[an optimally tuned hybrid (PBE-based)] K3CuS2 [R-3c]: tuned share of exact exchange at short range = 33.0 %, spread of the Wannier function that it's tuned on = 5.12 Å²